{"compound": "Co3AgRu3", "space_group": "No. 107", "method": "PET-OMat-S (machine-learned potential)", "B0 [GPa]": 182}
{"compound": "NiSbO2", "space_group": "No. 20", "system": "(100)-layered antiferromagnetic order", "method": "r²SCAN", "magnetic moment per atom [μ_B/atom]": 0.0}
{"compound": "Cu6InO8", "space_group": "No. 225", "method": "vdW-DF3-opt1", "average volume per atom [Å3/atom]": 13}
{"compound": "Al2Ge2O7", "space_group": "No. 15", "method": "r²SCAN", "electron effective mass [m_e]": 0.40}
{"compound": "Ti2WAl2", "space_group": "No. 12", "system": "under 5 GPa", "method": "HSE", "calculated energy gap [eV]": 0.0}
{"compound": "LuSF", "space_group": "No. 166", "system": "+1.12% shear, axes [0001] and [11-20]", "method": "PET-OMat-S (machine-learned potential)", "strain-induced change in total energy [meV per atom]": 0.192, "τ_shear [GPa]": 0.305}
{"compound": "MgTe", "space_group": "F-43m", "system": "at 4.5 GPa", "method": "BLYP", "hole effective mass (harmonic mean over directions) [m_e]": 0.439}
{"compound": "Sn3Si3N8", "space_group": "No. 5", "method": "GLLB-SC", "remark": "doubtful", "hole effective mass (harmonic mean over directions) [m_e]": 1.685}
{"compound": "Ba3ZrTi2O9", "space_group": "No. 38", "system": "under 3 GPa", "method": "r²SCAN", "remark": "doubtful", "hole effective mass (harmonic mean over directions) [m_e]": 1.404}
{"compound": "Mg2Cd5S7", "space_group": "No. 160", "method": "GGA-PBEsol", "electron effective mass [m_e]": 0.16}
{"compound": "Ti4CoCu", "space_group": "No. 123", "method": "MACE-MPA-0 (machine-learned potential)", "ΔEf [eV/atom]": -0.2}
{"compound": "NaSrSb", "space_group": "No. 194", "method": "PBEsol+D3", "calculated energy gap [eV]": 0.0}
{"compound": "Ga4Al4Sb5As3", "space_group": "P3m1", "system": "-2.25% biaxial strain in the (11-20) plane", "method": "optPBE-vdW", "calculated energy gap [eV]": 0.0}
{"compound": "YSc4N5", "space_group": "No. 166", "system": "uniaxial [1-100] strain of +2%", "method": "GGA-PBEsol", "strain-induced change in total energy [meV per atom]": 5.058, "uniaxial stress σ (positive in tension) [GPa]": 6.965}
{"compound": "ZrIn3", "space_group": "I4/mmm", "method": "HSE", "average volume per atom [Å3/atom]": 22}
{"compound": "KLiCrO4", "space_group": "No. 82", "method": "MGGAC", "calculated energy gap [eV]": 3.5}
{"compound": "MnSn3O8", "space_group": "R-3m", "method": "HSE06+BSE", "binding energy of the first direct exciton [eV]": 1.185, "lowest optically allowed excitonic transition energy [eV]": 2.049}
{"compound": "Y2ZrP3", "space_group": "No. 164", "method": "GGA-PBEsol", "ΔEf [eV/atom]": -1.6}
{"compound": "ZrCo2Al", "space_group": "No. 225", "system": "using the ZrCo2Ga cell parameters", "method": "DFT-LDA", "magnetic moment per atom [μ_B/atom]": 0.0, "lab value": "unstrained ZrCo2Al (L2_1, Fm-3m): saturation moment per atom 0.15 μB"}
{"compound": "Ti2SiSbTe2", "space_group": "P-4m2", "method": "HSE06+D3(BJ)", "electronic density of states near the Fermi level (within about 0.2 eV) [states/eV per atom]": 0.246, "G_VRH [GPa]": 66.00, "Hill Young's modulus EH [GPa]": 165.6, "elastic constant C11 [GPa]": 168.8, "elastic constant C12 [GPa]": 102.6, "elastic constant C13 [GPa]": 64.96}
{"compound": "SrPtCuGa2", "space_group": "P4/nmm", "system": "+1.5% biaxial strain in the (001) plane, other dimensions held", "method": "PET-MAD-S 1.6 (machine-learned potential)", "strain-induced change in total energy [meV per atom]": 4.647, "average in-plane stress (tensile positive) [GPa]": 2.494}
{"compound": "W2Ag", "space_group": "Fmmm", "method": "GGA-PBEsol", "ΔEf [eV/atom]": 0.4}
{"compound": "C5H4N2O3Se2", "space_group": "No. 2", "system": "under 2 GPa", "method": "r2SCAN+D3(BJ)", "calculated energy gap [eV]": 2.1}
{"compound": "Hf4Ta4Ti7Mn", "space_group": "No. 215", "method": "SevenNet-l3i5 (machine-learned potential)", "ΔEf [eV/atom]": 0.0}